Computed values

Crystal	System	Theory	Remark	Result
saddle point for the gas-phase TiF4 + BBr3 → TiBrF3 + BBr2F ligand-exchange reaction	singlet path	ωB97X-D3(BJ)	-	absolute value of the imaginary frequency 226 cm⁻¹; sum of Hirshfeld atomic charges Σq over the fragment from reactant 1 -0.04 e
saddle point for the gas-phase Ti(CH3)Cl3 + SiHCl3 → Ti(SiCl3)(CH3)Cl2 + HCl silylation reaction	singlet path	ωB97X-D3(BJ)	-	absolute value of the imaginary frequency 504 cm⁻¹; length of the extra titanium-hydrogen bond connecting the two reaction partners 1.97 Å; Ti-H MBO (additional reactant–reactant bond) 0.18; sum of Hirshfeld atomic charges Σq over the fragment from reactant 1 0.00 e
transition state of the gas-phase oxidative addition Rh(Me-amd)(CO)2 + N2H4 → Rh(Me-amd)(NH2)2(CO)2	singlet path; Me-amd: N,N'-dimethylacetamidinate	ωB97X-D3(BJ)	spin-contaminated	absolute value of the imaginary frequency 685 cm⁻¹; sum of Hirshfeld atomic charges Σq over the fragment from reactant 1 0.05 e; absolute net spin density on the first-reactant fragment 0.33
transition state of the gas-phase oxidative addition Rh(acac) + H2S → RhH(acac)(SH)	singlet path, step 2 of 2; acac: acetylacetonate	ωB97X-D3(BJ)	-	absolute value of the imaginary frequency 376 cm⁻¹; sum of Hirshfeld atomic charges Σq over the fragment from reactant 1 0.11 e
transition state of the gas-phase ligand exchange Rh(Me-amd)(CO)2 + Zn(C2H5)2 → Rh(C2H5)(CO)2 + Zn(Me-amd)(C2H5)	singlet path; Me-amd: N,N'-dimethylacetamidinate	ωB97X-D3(BJ)	-	absolute value of the imaginary frequency 107 cm⁻¹; sum of Hirshfeld atomic charges Σq over the fragment from reactant 1 0.12 e
WO2Cl2 + HBr → WO(OH)BrCl2 addition transition state in the gas phase	singlet path	ωB97X-D3(BJ)	-	absolute value of the imaginary frequency 1158 cm⁻¹; sum of Hirshfeld atomic charges Σq over the fragment from reactant 1 0.10 e
saddle point for the gas-phase SiBr4 + SiHCl3 → SiBr3SiCl3 + HBr silylation reaction	singlet path	ωB97X-D3(BJ)	-	absolute value of the imaginary frequency 966 cm⁻¹; length of the extra silicon-hydrogen bond connecting the two reaction partners 1.68 Å; Si-H MBO (additional reactant–reactant bond) 0.31; length of the extra bromine-silicon bond connecting the two reaction partners 3.52 Å; Br-Si MBO (additional reactant–reactant bond) 0.13; sum of Hirshfeld atomic charges Σq over the fragment from reactant 1 -0.13 e
transition state for conversion of Sn(CH3)3I and HI into Sn(CH3)2I2 and CH4 by homogeneous vapor-phase protonolysis	singlet path	ωB97X-D3(BJ)	-	absolute value of the imaginary frequency 1156 cm⁻¹; sum of Hirshfeld atomic charges Σq over the fragment from reactant 1 0.19 e
saddle point for the gas-phase MoO2Br2 + TiCl4 → MoO2BrCl + TiBrCl3 ligand-exchange reaction	singlet path, step 2 of 2	ωB97X-D3(BJ)	-	absolute value of the imaginary frequency 61 cm⁻¹; sum of Hirshfeld atomic charges Σq over the fragment from reactant 1 0.07 e
TS of the oxidative addition Pt(CH2CHCH2)2(g) + HBr(g) → PtH(CH2CHCH2)2Br(g)	singlet path	ωB97X-D3(BJ)	-	absolute value of the imaginary frequency 502 cm⁻¹; sum of Hirshfeld atomic charges Σq over the fragment from reactant 1 0.31 e
transition state for conversion of Ta(CH3O)2(CH3)Cl2 and CH3OH into Ta(CH3O)3Cl2 and CH4 by homogeneous vapor-phase protonolysis	singlet path	ωB97X-D3(BJ)	-	absolute value of the imaginary frequency 1342 cm⁻¹; length of the extra tantalum-hydrogen bond connecting the two reaction partners 2.06 Å; Ta-H MBO (additional reactant–reactant bond) 0.14; sum of Hirshfeld atomic charges Σq over the fragment from reactant 1 0.00 e
transition state of the gas-phase protolysis TiCpCl3 + N2H4 → Ti(NH2NH)CpCl2 + HCl	singlet path, step 1 of 2	ωB97X-D3(BJ)	-	absolute value of the imaginary frequency 70 cm⁻¹; length of the extra chlorine-hydrogen bond connecting the two reaction partners 2.17 Å; Cl-H MBO (additional reactant–reactant bond) 0.16; sum of Hirshfeld atomic charges Σq over the fragment from reactant 1 -0.38 e
transition state for conversion of SiH(CH3)3 and CH3CH2OH into SiH(CH3)2(OCH2CH3) and CH4 by homogeneous vapor-phase protonolysis	singlet path	ωB97X-D3(BJ)	-	absolute value of the imaginary frequency 1029 cm⁻¹; sum of Hirshfeld atomic charges Σq over the fragment from reactant 1 -0.14 e
gas-phase transition state for the protolysis MoOF4 + CH3CH(CH3)OH → MoO(CH3CH(CH3)O)F3 + HF	singlet path	ωB97X-D3(BJ)	-	absolute value of the imaginary frequency 700 cm⁻¹; sum of Hirshfeld atomic charges Σq over the fragment from reactant 1 -0.13 e
transition state of the gas-phase reaction Ru(C2H5)Cp(CO)2 + Si(OH)(OSiH3)3 → Ru(OSi(OSiH3)3)Cp(CO)2 + C2H6	singlet path, step 1 of 2; second reactant: a molecular model of a lone silanol; surface modeled: silica	ωB97X-D3(BJ)	-	absolute value of the imaginary frequency 916 cm⁻¹; length of the extra ruthenium-hydrogen bond connecting the two reaction partners 1.95 Å; Ru-H MBO (additional reactant–reactant bond) 0.18; sum of Hirshfeld atomic charges Σq over the fragment from reactant 1 0.53 e
WOF4 + BCl3 → W(BCl2O)ClF4 addition transition state in the gas phase	singlet path	ωB97X-D3(BJ)	-	absolute value of the imaginary frequency 137 cm⁻¹; sum of Hirshfeld atomic charges Σq over the fragment from reactant 1 -0.12 e
transition state for conversion of MoOCl2F2 and HF into MoOClF3 and HCl by homogeneous vapor-phase protonolysis	singlet path	ωB97X-D3(BJ)	-	absolute value of the imaginary frequency 468 cm⁻¹; sum of Hirshfeld atomic charges Σq over the fragment from reactant 1 0.04 e
gas-phase protonolysis TS for MoF6 + CH3C(O)OH → Mo(CH3C(O)O)F5 + HF	singlet path	ωB97X-D3(BJ)	-	absolute value of the imaginary frequency 80 cm⁻¹; sum of Hirshfeld atomic charges Σq over the fragment from reactant 1 -0.10 e
TS of the gas-phase oxygen-atom transfer MoBr4 + N2O → MoOBr4 + N2	singlet path	ωB97X-D3(BJ)	spin-contaminated	absolute value of the imaginary frequency 1158 cm⁻¹; length of the extra molybdenum-nitrogen bond connecting the two reaction partners 3.01 Å; Mo-N MBO (additional reactant–reactant bond) 0.12; sum of Hirshfeld atomic charges Σq over the fragment from reactant 1 -0.04 e; absolute net spin density on the first-reactant fragment 0.01
transition state of the gas-phase ligand exchange Ir(Me-amd)(CO)2 + Si2H6 → IrH(CO)2 + CH3NC(CH3)N(CH3)SiH2SiH3	singlet path, step 1 of 2; Me-amd: N,N'-dimethylacetamidinate	ωB97X-D3(BJ)	-	absolute value of the imaginary frequency 170 cm⁻¹; length of the extra iridium-silicon bond connecting the two reaction partners 2.77 Å; Ir-Si MBO (additional reactant–reactant bond) 0.23; sum of Hirshfeld atomic charges Σq over the fragment from reactant 1 0.05 e
transition state of the gas-phase oxidative addition Ru(cymene) + H2S → RuH(cymene)(SH)	singlet path; cymene: p-cymene	ωB97X-D3(BJ)	spin-contaminated	absolute value of the imaginary frequency 549 cm⁻¹; sum of Hirshfeld atomic charges Σq over the fragment from reactant 1 -0.07 e; absolute net spin density on the first-reactant fragment 0.06
transition state of the gas-phase protolysis TiCpCl2F + HF → TiCpClF2 + HCl	singlet path	ωB97X-D3(BJ)	-	absolute value of the imaginary frequency 418 cm⁻¹; sum of Hirshfeld atomic charges Σq over the fragment from reactant 1 0.07 e
the transition state of the gas-phase protolysis Rh(C2H4)2Cp + CH3SH → Rh(C2H4)2(CH3S) + CpH	singlet path	ωB97X-D3(BJ)	-	absolute value of the imaginary frequency 1035 cm⁻¹; sum of Hirshfeld atomic charges Σq over the fragment from reactant 1 0.02 e
saddle point for the gas-phase TiBr4 + Ga(CH3)3 → Ti(CH3)Br3 + Ga(CH3)2Br ligand-exchange reaction	singlet path, step 2 of 2	ωB97X-D3(BJ)	-	absolute value of the imaginary frequency 29 cm⁻¹; sum of Hirshfeld atomic charges Σq over the fragment from reactant 1 -0.19 e
the transition state of the gas-phase oxygen transfer Ir(hfac)(CO)2 + N2O → IrO(hfac)(CO)2 + N2	singlet path, step 1 of 2; hfac: hexafluoroacetylacetonate	ωB97X-D3(BJ)	-	absolute value of the imaginary frequency 719 cm⁻¹; sum of Hirshfeld atomic charges Σq over the fragment from reactant 1 0.20 e
saddle point for the gas-phase SiH2I2 + Al(C2H5)3 → SiH2ICH2CH3 + Al(C2H5)2I ligand-exchange reaction	singlet path	ωB97X-D3(BJ)	-	absolute value of the imaginary frequency 99 cm⁻¹; length of the extra silicon-aluminum bond connecting the two reaction partners 2.80 Å; Si-Al MBO (additional reactant–reactant bond) 0.17; sum of Hirshfeld atomic charges Σq over the fragment from reactant 1 -0.07 e
transition state of the gas-phase abstraction Mo(PhMe)2 + CH3 → Mo(cyclo[C(CH2)CHCHCHCHCH])(PhMe) + CH4	doublet path	ωB97X-D3(BJ)	-	absolute value of the imaginary frequency 1830 cm⁻¹; sum of Hirshfeld atomic charges Σq over the fragment from reactant 1 0.02 e; net unpaired spin population on the atoms from the first reactant 0.49
saddle point for the gas-phase SiH(CH2CH3)2(CH3) + Zn(C2H5)2 → SiH(CH2CH3)3 + Zn(C2H5)(CH3) ligand-exchange reaction	singlet path	ωB97X-D3(BJ)	-	absolute value of the imaginary frequency 254 cm⁻¹; length of the extra silicon-zinc bond connecting the two reaction partners 2.43 Å; Si-Zn MBO (additional reactant–reactant bond) 0.26; sum of Hirshfeld atomic charges Σq over the fragment from reactant 1 -0.14 e
the transition state of the gas-phase protolysis GeCl4 + HN(CH3)2 → GeCl3N(CH3)2 + HCl	singlet path	ωB97X-D3(BJ)	-	absolute value of the imaginary frequency 92 cm⁻¹; sum of Hirshfeld atomic charges Σq over the fragment from reactant 1 -0.30 e
first transition state in the wet etching of TiO2 by F⁻(aq), modeled as Ti-O bond breaking in the Ti(OH)2F-OTi(OH)3 cluster	3 further explicit waters, etchant at 1 mol/L, a path on which the metal first binds the new group; at this point: Ti-F forms	B3LYP-D4/C-PCM	-	absolute value of the imaginary frequency 125 cm⁻¹
transition state of the gas-phase protolysis WHCp2I + HI → WCp2I2 + H2	singlet path	ωB97X-D3(BJ)	-	absolute value of the imaginary frequency 506 cm⁻¹; length of the extra tungsten-hydrogen bond connecting the two reaction partners 2.56 Å; W-H MBO (additional reactant–reactant bond) 0.16; sum of Hirshfeld atomic charges Σq over the fragment from reactant 1 0.53 e
saddle point for the gas-phase WBr5 + SiCl4 → WBr4Cl + SiBrCl3 ligand-exchange reaction	doublet path	ωB97X-D3(BJ)	-	absolute value of the imaginary frequency 62 cm⁻¹; sum of Hirshfeld atomic charges Σq over the fragment from reactant 1 0.07 e; net unpaired spin population on the atoms from the first reactant 0.96